Computed values

YTe2 in P4/nmm, r2SCAN structure
functional: LAK + Boltzmann transport with a constant mean free path
remark: not checked against measurements; without dispersion, so weakly bound layers or chains may lie too far apart
transverse orbital magnetoresistance Δρ/ρ (averaged over three axes, with field times mean free path at 100 T nm): 1.4 %
transverse orbital magnetoresistance Δρ/ρ (averaged over three axes, with field times mean free path at 1000 T nm): 62 %
longitudinal orbital magnetoresistance Δρ/ρ (averaged over three axes, with field times mean free path at 100 T nm): 0.17 %
longitudinal orbital magnetoresistance Δρ/ρ (averaged over three axes, with field times mean free path at 1000 T nm): 3.1 %

LaIr3B2 in P6/mmm, No. 191, r²SCAN geometry
functional: PBEsol + Boltzmann transport with a constant mean free path
remark: not checked against measurements
transverse orbital magnetoresistance Δρ/ρ (averaged over three axes, with field times mean free path at 100 T nm): 1.4 %
transverse orbital magnetoresistance Δρ/ρ (averaged over three axes, with field times mean free path at 1000 T nm): 52 %
longitudinal orbital magnetoresistance Δρ/ρ (averaged over three axes, with field times mean free path at 100 T nm): 0.49 %
longitudinal orbital magnetoresistance Δρ/ρ (averaged over three axes, with field times mean free path at 1000 T nm): 9.2 %

Ru3Sn7 in Im-3m, No. 229, r²SCAN geometry
functional: PBEsol + Boltzmann transport with a constant mean free path
remark: not checked against measurements
transverse orbital magnetoresistance Δρ/ρ (averaged over three axes, with field times mean free path at 100 T nm): 5.4 %
transverse orbital magnetoresistance Δρ/ρ (averaged over three axes, with field times mean free path at 1000 T nm): 120 %
longitudinal orbital magnetoresistance Δρ/ρ (averaged over three axes, with field times mean free path at 100 T nm): 3.3 %
longitudinal orbital magnetoresistance Δρ/ρ (averaged over three axes, with field times mean free path at 1000 T nm): 39 %

WBe12 in I4/mmm, No. 139, r²SCAN geometry
functional: r²SCAN + Boltzmann transport with a constant mean free path
remark: not checked against measurements
transverse orbital magnetoresistance Δρ/ρ (averaged over three axes, with field times mean free path at 100 T nm): 3.3 %
transverse orbital magnetoresistance Δρ/ρ (averaged over three axes, with field times mean free path at 1000 T nm): 75 %
longitudinal orbital magnetoresistance Δρ/ρ (averaged over three axes, with field times mean free path at 100 T nm): 1.4 %
longitudinal orbital magnetoresistance Δρ/ρ (averaged over three axes, with field times mean free path at 1000 T nm): 19 %

ZrCuSiP in P4/nmm, No. 129, r²SCAN geometry
functional: HSE06 + Boltzmann transport with a constant mean free path
remark: not checked against measurements
transverse orbital magnetoresistance Δρ/ρ (averaged over three axes, with field times mean free path at 100 T nm): 3.0 %
transverse orbital magnetoresistance Δρ/ρ (averaged over three axes, with field times mean free path at 1000 T nm): 110 %
longitudinal orbital magnetoresistance Δρ/ρ (averaged over three axes, with field times mean free path at 100 T nm): 1.8 %
longitudinal orbital magnetoresistance Δρ/ρ (averaged over three axes, with field times mean free path at 1000 T nm): 55 %

Nb4N5 in I4/m, r2SCAN structure
functional: r²SCAN + Boltzmann transport with a constant mean free path
remark: not checked against measurements
transverse orbital magnetoresistance Δρ/ρ (averaged over three axes, with field times mean free path at 100 T nm): 0.80 %
transverse orbital magnetoresistance Δρ/ρ (averaged over three axes, with field times mean free path at 1000 T nm): 28 %
longitudinal orbital magnetoresistance Δρ/ρ (averaged over three axes, with field times mean free path at 100 T nm): 0.17 %
longitudinal orbital magnetoresistance Δρ/ρ (averaged over three axes, with field times mean free path at 1000 T nm): 4.8 %

YAu3 in Pmmn, No. 59, r²SCAN geometry, a < c < b setting
functional: HSE06 + Boltzmann transport with a constant mean free path
remark: not checked against measurements
transverse orbital magnetoresistance Δρ/ρ (averaged over three axes, with field times mean free path at 100 T nm): 2.6 %
transverse orbital magnetoresistance Δρ/ρ (averaged over three axes, with field times mean free path at 1000 T nm): 66 %
longitudinal orbital magnetoresistance Δρ/ρ (averaged over three axes, with field times mean free path at 100 T nm): 1.1 %
longitudinal orbital magnetoresistance Δρ/ρ (averaged over three axes, with field times mean free path at 1000 T nm): 16 %

CaCu5-type YCu5 in P6/mmm, r2SCAN structure
functional: r²SCAN + Boltzmann transport with a constant mean free path
remark: not checked against measurements
transverse orbital magnetoresistance Δρ/ρ (averaged over three axes, with field times mean free path at 100 T nm): 3.1 %
transverse orbital magnetoresistance Δρ/ρ (averaged over three axes, with field times mean free path at 1000 T nm): 55 %
longitudinal orbital magnetoresistance Δρ/ρ (averaged over three axes, with field times mean free path at 100 T nm): 1.5 %
longitudinal orbital magnetoresistance Δρ/ρ (averaged over three axes, with field times mean free path at 1000 T nm): 20 %

MgPt5As in P4/mmm, No. 123, r²SCAN geometry
functional: LAK + Boltzmann transport with a constant mean free path
remark: not checked against measurements
transverse orbital magnetoresistance Δρ/ρ (averaged over three axes, with field times mean free path at 100 T nm): 1.4 %
transverse orbital magnetoresistance Δρ/ρ (averaged over three axes, with field times mean free path at 1000 T nm): 31 %
longitudinal orbital magnetoresistance Δρ/ρ (averaged over three axes, with field times mean free path at 100 T nm): 0.48 %
longitudinal orbital magnetoresistance Δρ/ρ (averaged over three axes, with field times mean free path at 1000 T nm): 12 %

D022 NbNi3, r²SCAN geometry
functional: PBEsol + Boltzmann transport with a constant mean free path
remark: not checked against measurements
transverse orbital magnetoresistance Δρ/ρ (averaged over three axes, with field times mean free path at 100 T nm): 0.20 %
transverse orbital magnetoresistance Δρ/ρ (averaged over three axes, with field times mean free path at 1000 T nm): 13 %
longitudinal orbital magnetoresistance Δρ/ρ (averaged over three axes, with field times mean free path at 100 T nm): 0.16 %
longitudinal orbital magnetoresistance Δρ/ρ (averaged over three axes, with field times mean free path at 1000 T nm): 11 %

tetragonal PdO in P42/mmc, r2SCAN structure
functional: r²SCAN + SOC + Boltzmann transport with a constant mean free path
remark: not checked against measurements; it has a gap, or nearly one, in some functional, so may be no metal
transverse orbital magnetoresistance Δρ/ρ (averaged over three axes, with field times mean free path at 100 T nm): 3.4 %
transverse orbital magnetoresistance Δρ/ρ (averaged over three axes, with field times mean free path at 1000 T nm): 120 %
longitudinal orbital magnetoresistance Δρ/ρ (averaged over three axes, with field times mean free path at 100 T nm): 1.2 %
longitudinal orbital magnetoresistance Δρ/ρ (averaged over three axes, with field times mean free path at 1000 T nm): 20 %

CaPdCd2 in Pnma, No. 62, r2SCAN-relaxed structure, c < a < b
functional: PBEsol + Boltzmann transport with a constant mean free path
remark: not checked against measurements
transverse orbital magnetoresistance Δρ/ρ (averaged over three axes, with field times mean free path at 100 T nm): 4.6 %
transverse orbital magnetoresistance Δρ/ρ (averaged over three axes, with field times mean free path at 1000 T nm): 87 %
longitudinal orbital magnetoresistance Δρ/ρ (averaged over three axes, with field times mean free path at 100 T nm): 2.1 %
longitudinal orbital magnetoresistance Δρ/ρ (averaged over three axes, with field times mean free path at 1000 T nm): 36 %